Simulation summary

compound	symmetry	system	theory	remark	result
an O vacancy with added 2 Cl near the interface of amorphous SiO2 on amorphous InGaZnO4	-	1.3 Å into the amorphous InGaZnO4 from interface 1	DFT-HSE06	one site in one model; a lower structure may be missing; includes a wider rearrangement of the stack; not checked against measurements	passivation reaction energy (negative if exothermic) exchanging atoms with Cl2 molecules (Fermi level at mid-gap of amorphous InGaZnO4) 0.62 eV; passivation reaction energy (negative if exothermic) from 2 HCl, releasing H2 (Fermi level at mid-gap of amorphous InGaZnO4) 2.58 eV
regular Si-Si bond with 2 added F atoms near the SiO2/Si0.75Ge0.25(001) interface, Si0.75Ge0.25 strained to Si	-	1.5 Å into the Si0.75Ge0.25 from interface 1	DFT-HSE06	one site in one model; includes a wider rearrangement of the stack; its depth differs with its charge; not checked against measurements	binding energy (positive if bound) relative to 2 separate atoms of interstitial F 8.4 Å into the Si0.75Ge0.25 (Fermi level at the VBM of Si0.75Ge0.25) 2.87 eV; binding energy (positive if bound) relative to 2 separate atoms of interstitial F 8.4 Å into the Si0.75Ge0.25 (Fermi level at mid-gap of Si0.75Ge0.25) 3.78 eV; binding energy (positive if bound) relative to 2 separate atoms of interstitial F 8.4 Å into the Si0.75Ge0.25 (Fermi level at the CBM of Si0.75Ge0.25) 3.32 eV
interstitial Zr impurity in hydrogenated silicon nitride dielectric (amorphous SiN:H, [H] = 20 at.%)	-	charge +3, Fermi level at mid-gap, mean over cells' lowest sites	DD-PBE0 on r²SCAN geometries	not checked against measurements; the glass is a bond-switching model	solution energy (against a free Zr atom) -3.97 eV
zinc-blende GaP	F-43m	Sb on Ga's site, in its lowest form at each charge	DD-r²SCAN	not checked against measurements	transition level above valence band (+2/+1) 1.03 eV; pressure coefficient of the transition level's height above the valence band (+2/+1) 13 meV/GPa; pressure coefficient of the transition level's depth below the conduction band (+2/+1) -31 meV/GPa
reaction Al(C2H5)3* → Al(C2H5)2* + C2H5* on Al-terminated γ-TiAl(110) precovered with 8.8 CH3 per nm²	-	1.37 nm² cell	RPBE//rev-vdW-DF2	the layer has a lower arrangement that the search missed; the surface itself rearranges; the search may have missed a lower arrangement of the layer; may include a further rebuilding of the surface; the layer is metastable; it binds differently on the clean surface	energy of the transition state less that on the clean surface, both relative to the gas 3.46 eV
surface reaction cyclo[C(O)CHCH2CHCHCHCHCH](ads) → cyclo[C(O)CCH2CHCHCHCHCH](ads) + H(ads) on Rh(100)	-	-	rev-vdW-DF2	this method missed its lab check	activation barrier from the adsorbed reactant 0.99 eV
amorphous As2Se3	-	one CO2 molecule, at one cell's bottleneck, centred 1.46 Å from the nearest atom of the undisturbed glass, closest contact C to Se 2.87 Å	r²SCAN on r²SCAN+rVV10 geometries	not checked against measurements; a learned potential made the glass; a lower path may be missing; the top is approximate, as no saddle converged	barrier to permeation (highest point of the easiest path through the glass, relative to the free gas) 1.28 eV; barrier to diffusion (highest point of the easiest path through the glass, relative to the lowest site) 1.23 eV
β-Si3N4	P63/m	Rh on Si's site, charge -1, spin 1, about C1 symmetry, nucleus: Si with 4 N at 1.66 to 1.75 Å, 3.11 Å from the atom with the most spin	DD-PBE0 on HSE06 geometries	-	net spin on the atom (in its Voronoi cell) 0.015 electrons
H atom transfer from adsorbed AlH2Cl to the Al-terminated NiAl(100) surface, leaving AlHCl*	-	-	RPBE//rev-vdW-DF2	this method puts whole depositions too far uphill	reaction energy (each species adsorbed separately) -0.21 eV
gaseous RhCp(CO)(thf)	-	name: carbonyl(cyclopentadienyl)(tetrahydrofuran)rhodium	PBE0-D3(BJ)//ωB97X-D3(BJ)	not checked against measurements; lacks the spin-orbit correction	anion vertical detachment energy (the anion is in loosely held pieces) 2.02 eV
H/W(110) at a coverage of 21.2 atoms/nm²	-	recoil ejection of WH from the surface, kick along the outward normal to the group WH as a whole with ligands that it shared with its neighbours, which has 10 W-W, 3 W-H and 1 H-W bonds to the surface and whose W lies 1.21 Å below the highest atom, 0.85 nm² cell at 0 K	DFT-r2SCAN	-	mean Bader charge of the H bonded to it (before the kick) -0.32 e; mean Bader charge of the W bonded to it (before the kick) 0.28 e
zinc-blende gallium(III) arsenide	F-43m	defect pair of a Ga-on-As antisite defect and a S atom occupying an As lattice site, charge -1, Cs symmetry, atom: the defect's S, with 4 Ga as neighbours	HSE06 at r²SCAN's lattice	-	single-atom (Einstein) wavenumber (stiffest axis, with all other atoms held, 64-site cell, one k-point) 255 cm-1
amorphous In-Ga mixed oxide with a molar In-to-Ga ratio of 1:1	-	O atom (neighbours Ga at 1.87 Å (which has 4 O), Ga at 1.99 Å (5 O), In at 2.06 Å (4 O); 3.91 Å from the defect) at an O vacancy (charge 0; the missing O was bonded to 3 Ga; nearest metals Ga at 1.4 Å, Ga at 1.9 Å, Ga at 2.3 Å, In at 3.4 Å and Ga at 3.7 Å)	HSE06 ΔSCF on r²SCAN geometries	not checked against measurements; a learned potential made the glass	core-level O 1s binding-energy shift (relative to its element's mean in the defect-free film) -0.27 eV
amorphous mixed oxide of indium, gallium and zinc in the atomic proportions 1:3:2	-	O atom (bonded to 1 In, 2 Ga and 1 Zn; 3.57 Å from the defect) at an O vacancy with one H 2.5 Å away (charge -1; as H on metal; the missing O was bonded to 2 In, 1 Ga and 1 Zn; the metals nearest to the vacant site are In at 1.8 Å, In at 1.9 Å, Ga at 2.3 Å, Zn at 2.5 Å and Zn at 3.7 Å)	DFT-r2SCAN	not checked against measurements; a learned potential made the glass; metals trap two of the electrons, and in HSE06 such forms are almost never as stable as charge +1; without the cell's charged background, about 0.2 eV higher per unit of positive charge; with the core hole its sign may differ	initial-state O 1s binding-energy shift (relative to its element's mean in the defect-free film) 0.13 eV; initial-state O 1s binding-energy shift (relative to the same atom without the defect) -0.08 eV
sapphire (aluminium oxide)	-	interstitial Fe atom, charge +1, 3 unpaired electrons, no free-carrier scattering, 1e20 defects/cm³, averaged over directions	PBEsol (partly with r²SCAN force constants) + T-matrix and Boltzmann transport	the same calculation in r2SCAN missed its lab check on dopants that give free carriers; the defect's scattering is probably a little low; leaves out scattering by the defect's spin or reorientation; sensitive to a small gap between the defect's levels	lattice thermal conductivity at 300 K (with only the defect's force-constant change, as if it had no mass) 27.3 W/(m K)
breaking of the In-P bond in a cluster model of InP, In(OH)2(H2O)-PH2, on reaction with OH⁻ in the aqueous phase	-	2 further explicit waters, etchant at 1 mol/L, hydrolysis	ωB97M-V/SMD//B3LYP-D4	this method missed its lab check; includes the metal's uptake of water; the metal may hold too few waters	Gibbs energy of the reactant complex relative to the separated reactants (25 °C) -44.2 kJ/mol; Gibbs energy of the first transition state relative to the separated reactants (In-P breaks, 25 °C) 59.5 kJ/mol; Gibbs energy of the intermediate relative to the separated reactants (with the bond broken and no new group other than water on the metal, 25 °C) 48.1 kJ/mol; Gibbs energy of the second transition state relative to the separated reactants (H transfer, 25 °C) 55.1 kJ/mol; Gibbs energy of the product complex relative to the separated reactants (25 °C) -11.0 kJ/mol